Simulation summary

Crystal & Space group & Case & Method & Nearest-neighbor Mn-P distance (charge state +1) [Å] & Displacement of Mn from the lattice site in charge state +1 [Å] & Nearest-neighbor Mn-P distance (charge state 0) [Å] & Displacement of Mn from the lattice site in charge state 0 [Å] & Nearest-neighbor Mn-P distance (charge state -1) [Å] & Displacement of Mn from the lattice site in charge state -1 [Å] \\
\hline
ordered Ga$_{0.75}$Al$_{0.25}$P & P$\bar{4}$3m & manganese on the aluminum site, atomically ordered alloy & HSE06 hybrid DFT & 2.37 & 0.04 & 2.39 & 0.00 & 2.42 & 0.00 \\